{"formula": "6-atom Cu cluster on bare W-terminated WC(0001)", "case": "not reacted with the substrate", "xc": "PBEsol", "remark": "the same calculation in r2SCAN+rVV10 missed its lab check; a larger cell may hold a lower, longer shape", "energy of the heaped or upright form less the flat-lying form [eV]": 0.83}
{"formula": "Ru ad-cluster of 5 atoms on Ru(0001)", "case": "not reacted with the substrate", "xc": "r²SCAN+rVV10", "remark": "this method missed its lab check", "energy of the heaped or upright form less the flat-lying form [eV]": 1.53}
{"formula": "cluster of 4 Sn atoms on Si(111) terminated by a single H on each top Si atom", "case": "not reacted with the substrate", "xc": "HSE06+D3(BJ)//r²SCAN+rVV10", "remark": "the same calculation in r2SCAN+rVV10 missed its lab check; rests on an intact structure that is metastable against reacting with the surface; the flat form isn't level", "energy of the heaped or upright form less the flat-lying form [eV]": 0.35}
{"formula": "6-atom Sb cluster on clean W₂N(001) in the tetragonal β-Mo₂N structure type", "case": "not reacted with the substrate", "xc": "r²SCAN+rVV10", "remark": "this method missed its lab check; the program warned about an electronic state; the slab's magnetism may be an artefact; the surface is metastable, as it has a lower form", "energy of the heaped or upright form less the flat-lying form [eV]": 2.19}
{"formula": "a 2-atom Co cluster on α-cristobalite SiO2(101) with 4.9 F per nm²", "case": "unreacted with the surface", "xc": "HSE06+D3(BJ)//r²SCAN+rVV10", "remark": "the same calculation in r2SCAN+rVV10 missed its lab check; the flat form isn't level", "energy of the heaped or upright form less the flat-lying form [eV]": -0.03}
{"formula": "Ag_5 on single-layer MoS₂", "case": "not reacted with the substrate", "xc": "PBEsol", "remark": "the same calculation in r2SCAN+rVV10 missed its lab check; the flat form isn't level", "energy of the heaped or upright form less the flat-lying form [eV]": -0.04}
{"formula": "a 2-atom Rh cluster on bare TiN(100)", "case": "unreacted with the surface", "xc": "PBEsol", "remark": "the same calculation in r2SCAN+rVV10 missed its lab check", "energy of the heaped or upright form less the flat-lying form [eV]": 2.13}
{"formula": "Re_2 on single-layer WSe₂", "case": "not reacted with the substrate", "xc": "PBEsol", "remark": "the same calculation in r2SCAN+rVV10 missed its lab check; rests on an intact structure that is metastable against reacting with the surface", "energy of the heaped or upright form less the flat-lying form [eV]": -0.65}
{"formula": "5-atom Pt cluster on the bare α-Al₂O₃(0001) surface", "case": "not reacted with the substrate", "xc": "PBEsol", "remark": "the same calculation in r2SCAN+rVV10 missed its lab check; the flat form isn't level", "energy of the heaped or upright form less the flat-lying form [eV]": -0.05}
{"formula": "5-atom cobalt cluster supported on monolayer PtSe₂ in the 1T phase", "case": "not reacted with the substrate", "xc": "PBEsol", "remark": "the same calculation in r2SCAN+rVV10 missed its lab check; rests on an intact structure that is metastable against reacting with the surface; the program warned about an electronic state; the flat form isn't level", "energy of the heaped or upright form less the flat-lying form [eV]": 0.15}
{"formula": "Ru5 cluster on Cu(100)", "case": "not reacted with the substrate", "xc": "PBEsol", "remark": "the same calculation in r2SCAN+rVV10 missed its lab check; the program warned about an electronic state; its magnetic state differs between methods", "energy of the heaped or upright form less the flat-lying form [eV]": -0.03}
{"formula": "Pd4 cluster adsorbed on the bare theta-TaN(0001) surface with Ta termination", "case": "not reacted with the substrate", "xc": "r²SCAN+rVV10", "remark": "this method missed its lab check; a larger cell may hold a lower, longer shape; the slab's magnetism may be an artefact", "energy of the heaped or upright form less the flat-lying form [eV]": 2.84}
{"formula": "a 3-atom Mo cluster on monolayer MoSe2", "case": "unreacted with the surface", "xc": "rev-vdW-DF2", "remark": "the same calculation in r2SCAN+rVV10 missed its lab check; rests on an intact structure that is metastable against reacting with the surface; the flat form isn't level", "energy of the heaped or upright form less the flat-lying form [eV]": 0.02}
{"formula": "Al6 cluster on Ag(111)", "case": "not reacted with the substrate", "xc": "PBEsol", "remark": "the same calculation in r2SCAN+rVV10 missed its lab check", "energy of the heaped or upright form less the flat-lying form [eV]": 0.60}
{"formula": "cluster of 2 W atoms on the clean β-Si₃N₄(0001) surface", "case": "not reacted with the substrate", "xc": "r²SCAN+rVV10", "remark": "this method missed its lab check; an atom lies within the surface; rests on an intact structure that is metastable against reacting with the surface; the surface is metastable, as it has a lower form; the flat form isn't level", "energy of the heaped or upright form less the flat-lying form [eV]": 0.25}
{"formula": "a 3-atom Ru cluster on bare α-MoO3(010)", "case": "unreacted with the surface", "xc": "PBEsol", "remark": "the same calculation in r2SCAN+rVV10 missed its lab check; an atom lies within the surface", "energy of the heaped or upright form less the flat-lying form [eV]": 0.59}